First-principles data

1. α-Al2O3 [#167], defect pair of a germanium dopant on an aluminum site and a silicon dopant on an aluminum site, q = -1, S = 1/2, approximately C3 symmetry: HSE06 (remark: this charge is never the stable one) sum of Al atomic spin populations 0.08 electrons, sum of Ge atomic spin populations 0.56 electrons, sum of O atomic spin populations 0.36 electrons, sum of Si atomic spin populations 0.00 electrons
2. 2H-AlN, defect pair of a gallium dopant on an aluminum site and a lithium dopant on an aluminum site, q = -1, S = 1/2, approximate Cs symmetry: r2SCAN on HSE06 geometries sum of Al atomic spin populations 0.00 electrons, sum of Ga atomic spin populations -0.01 electrons, sum of Li atomic spin populations 0.02 electrons, sum of N atomic spin populations 0.99 electrons